Q: What does r2SCAN ΔSCF on r2SCAN+rVV10 geometries give for a surface O atom (bonded to H and 3 Zn; level with the adsorbate-free surface's top heavy atom) beside reacted H2S (split into SH (on Zn) and H (on O)) on unfunctionalized (10-10) face of ZnO in the wurtzite structure (adsorbed at a surface density of 0.75 × 10¹⁴ per cm²) (remark: its lab check passed, but had no case like this; other products may be lower)?
A: The O 1s core ionization energy (relative to the vacuum level of the surface with no adsorbate, calibrated using one experimental peak) is 537.61 eV, the binding energy offset of the oxygen 1s photoemission peak from the substrate's own peak is 2.14 eV, the O 1s core-level shift excluding final-state screening, relative to the same line of the substrate is 1.08 eV and the O 1s core-level shift from the substrate line (final-state part only) is 1.06 eV.

Task: estimate the HSE06 ΔSCF on r2SCAN+rVV10 geometries result for a surface O atom (bonded to Si, and to Ga of the adsorbate; accepting an H bond from O; 0.4 Å below the adsorbate-free surface's top heavy atom) beside the adsorbed product of the step O-GaEt2* + O3 → O-GaEt(CH2CH2-OOOH)* (earlier: GaEt3 binds at O-H and loses Et as C2H6) on silanol-terminated SiO2 (α-cristobalite, (101) face) with 4.9 single ≡Si–OH sites per nm² (adsorbed at a surface density of 0.61 × 10¹⁴ per cm²) (remark: its lab check passed, but had no case like this; the product may have lower forms).
Answer: O 1s core ionization energy (relative to the vacuum level of the surface with no adsorbate, calibrated using one experimental peak) 536.55 eV and binding energy offset of the oxygen 1s photoemission peak from the substrate's own peak -1.40 eV

Q: What does PBEsol ΔSCF on r2SCAN+rVV10 geometries give for a surface O atom (bonded to 2 Al, and to Al of the adsorbate; level with the adsorbate-free surface's top heavy atom) beside the adsorbed product of the step O-H* + AlMe2(OiPr) → O-AlMe(OiPr)* + CH4 on α-Al2O3 (0001) (hydroxylated, bridging OH: 15.3 nm⁻²) (adsorbed at a surface density of 0.73 × 10¹⁴ per cm²) (remark: its lab check passed, but had no case like this; the product may have lower forms)?
A: The O 1s core ionization energy (relative to the vacuum level of the surface with no adsorbate, calibrated using one experimental peak) is 534.01 eV and the binding energy offset of the oxygen 1s photoemission peak from the substrate's own peak is -0.33 eV.

Task: estimate the r2SCAN ΔSCF on r2SCAN+rVV10 geometries result for a surface O atom (bonded to 2 Hf, and to Mo of the adsorbate; 0.3 Å below the adsorbate-free surface's top heavy atom) beside intact adsorbed MoO2Cl2 on hydroxylated (001) face of monoclinic-phase HfO2 bearing 7.6 bridging OH groups per square nanometer (adsorbed at a surface density of 0.95 × 10¹⁴ per cm²) (remark: its lab check passed, but had no case like this).
Answer: O 1s core ionization energy (relative to the vacuum level of the surface with no adsorbate, calibrated using one experimental peak) 535.98 eV, binding energy offset of the oxygen 1s photoemission peak from the substrate's own peak 0.67 eV, O 1s core-level shift excluding final-state screening, relative to the same line of the substrate 0.70 eV and O 1s core-level shift from the substrate line (final-state part only) -0.03 eV

Task: estimate the PBEsol ΔSCF on r2SCAN+rVV10 geometries result for a surface O atom (bonded to 3 Zr, and to Zr of the adsorbate; 0.8 Å below the adsorbate-free surface's top heavy atom) beside the adsorbed product of the step O-Zr(C5H5)(NMe2)2* + O3 → O-Zr(C5H5)(NMe2)(NMeCH2-OOOH)* (earlier: ZrCp(NMe2)3 binds at O-H and loses NMe2 as HNMe2) on hydroxylated (-111) face of monoclinic-phase ZrO2 bearing 4.5 bridging OH groups per square nanometer (adsorbed at a surface density of 0.75 × 10¹⁴ per cm²) (remark: its lab check passed, but had no case like this; the product may have lower forms).
Answer: O 1s core ionization energy (relative to the vacuum level of the surface with no adsorbate, calibrated using one experimental peak) 534.77 eV and binding energy offset of the oxygen 1s photoemission peak from the substrate's own peak -0.06 eV

Task: estimate the r2SCAN ΔSCF on r2SCAN+rVV10 geometries result for a surface O atom (bonded to H and Ti, and to Ti of the adsorbate; 0.4 Å above the adsorbate-free surface's top heavy atom) beside the adsorbed product of the step O-Ti(OMe)3* + H2O → O-Ti(OH)(OMe)2* + MeOH (earlier: Ti(OMe)4 monomer binds at O-H and loses OMe as MeOH) on (001)-oriented anatase TiO2 after surface hydroxylation (4.7 × 10¹⁴ terminal OH groups/cm²) (adsorbed at a surface density of 0.78 × 10¹⁴ per cm²) (remark: its lab check passed, but had no case like this; the real surface's full reconstruction is left out; the product may have lower forms).
Answer: O 1s core ionization energy (relative to the vacuum level of the surface with no adsorbate, calibrated using one experimental peak) 537.64 eV, binding energy offset of the oxygen 1s photoemission peak from the substrate's own peak 1.99 eV, O 1s core-level shift excluding final-state screening, relative to the same line of the substrate 0.52 eV and O 1s core-level shift from the substrate line (final-state part only) 1.47 eV